Compound  Symmetry  Functional  Result
Li2MnN2  P-3m1  HSE06  theoretical lowest direct bandgap 2.57 eV
rhombohedral Ca2BiAlO6  R-3  HSE06  theoretical lowest direct bandgap 3.44 eV; crystallographic density D_x 5.84 g cm⁻³; formation energy ΔE_cp relative to the most competing phases 55 meV atom⁻¹
trigonal SrLa4Ti4O15  P-3c1  r²SCAN  elastic shear modulus 84 GPa; E-modulus 216 GPa
monoclinic Ra2LaI2Br5  P2_1/m  r²SCAN+rVV10  theoretical bandgap 3.13 eV